Simulation summary

With DFT-r2SCAN, we obtain for an H atom (of a hydroxyl; nearest O at 1.011 and 1.69 Å; its O has Zn at 2.03 Å (which has 4 O), Zn at 2.13 Å (5 O), In at 2.19 Å (5 O)) at interstitial H (charge -1; as a hydroxyl; nearest metals Zn at 2.5 Å, Zn at 2.6 Å, Zn at 2.6 Å, Zn at 2.7 Å and In at 2.7 Å) in a-InZnO (In:Zn = 1:5) (remark: such values missed their lab check, which had only other elements; a learned potential made the glass; it may ionize in a larger cell; metals trap two of the electrons, and in HSE06 such forms are almost never as stable as charge +1; includes a lasting rearrangement of the glass) a ²H quadrupolar coupling constant (C_Q) of 0.171 MHz and an electric field gradient asymmetry parameter of 0.03.